BaSn₂As₂ [P3̄m1, no. 164] by HSE06 -> magnetic moment 0.00 μB/atom
YCo₂Ga₃ [P6/mmm, no. 191] by r²SCAN -> magnetic moment 0.00 μB/atom
germanium disulfide (GeS₂) [P4₂/nmc, no. 137] by HSEsol -> magnetic moment 0.00 μB/atom
dicalcium silicide (Ca₂Si) [Fm3̄m, no. 225] by HSE06+D3 -> magnetic moment 0.00 μB/atom